Calculated properties

compound & symmetry & case & method & energy relative to the C2 order [meV/atom] \\
\hline
TaNbP2 & Imm2 & - & DFT-r2SCAN & -0.471 \\
Nb4AsP3 & Cc & ordered Cc structure with 38% unlike-atom pairs & DFT-PBEsol & -5.284 \\